Computed values

Calculations on RbKC2O2 (space group Cmcm) with WC (remark: doubtful: it includes the strain energy of another functional's geometry) yield an excess enthalpy over a mechanical mixture of I4/mmm KCO and I4/mmm RbCO of 5.457 meV atom⁻¹.
With WC, we obtain for orthorhombic RbK3C4O4 (space group Amm2, orthorhombic) (remark: doubtful: it includes the strain energy of another functional's geometry) an excess enthalpy over a mechanical mixture of I4/mmm KCO and I4/mmm RbCO of 5.041 meV atom⁻¹.